First-principles data

amorphous As26In12Te62 | r2SCAN+rVV10 (remark: a learned potential made the glass) | ρ: 5.554 g/cm^3 | modulus of elasticity in tension: 21.591 GPa | mean coordination number (MCN): 2.767 | mean bond length: 2.752 Å | ΔEf: -0.012 eV per atom
amorphous zinc gallium oxide (Zn0.64Ga0.36O1.18) | r2SCAN+rVV10 (remark: a learned potential made the glass) | ρ: 5.43 g/cm^3